Calculated properties

We ran harmonic transition-state theory on r²SCAN+rVV10//rev-vdW-DF2 on the reaction Ru(C6H6)(chd)* → Ru(cyclo[CCHCHCHCHCH])(chd)* + H* on Ru(10-11) (chd: 1,3-cyclohexadiene) (remark: the same calculation in rev-vdW-DF2 missed its lab check on barriers) and found that its log10 of the forward rate constant in s⁻¹ (200 °C) is 9.6, its log10 of the forward rate constant in s⁻¹ (300 °C) is 10.3, its log10 of the forward rate constant in s⁻¹ (400 °C) is 10.9, its log10 of the backward rate constant in s⁻¹ (300 °C, per site at unit coverages) is -20.7 and its log10 of the reaction probability per collision from the gas (300 °C) is 0.0.

When the reaction cyclo[BBB]* → BBB* on Rh(211) is calculated with harmonic transition-state theory on optB88-vdW//rev-vdW-DF2 (remark: the same calculation in rev-vdW-DF2 missed its lab check on barriers; the saddle has no imaginary mode on a rigid slab; the barrier may be too low, as DFT didn't follow the whole path), the log10 of the forward rate constant in s⁻¹ (200 °C) is 12.6, the log10 of the forward rate constant in s⁻¹ (300 °C) is 12.7 and the log10 of the forward rate constant in s⁻¹ (400 °C) is 12.8.

When breakdown of Mo(C6H6)2 already adsorbed on molybdenum (110) into Mo(C6H6)* and C6H6* is calculated with harmonic transition-state theory on rev-vdW-DF2 (remark: this method missed its lab check on barriers; the path may rise further; only an estimate, as no saddle converged), the log10 of the forward rate constant in s⁻¹ (200 °C) is 11.4, the log10 of the forward rate constant in s⁻¹ (300 °C) is 11.5, the log10 of the forward rate constant in s⁻¹ (400 °C) is 11.6, the log10 of the backward rate constant in s⁻¹ (300 °C, per site at unit coverages) is -18.0 and the log10 of the reaction probability per collision from the gas (300 °C) is 0.0.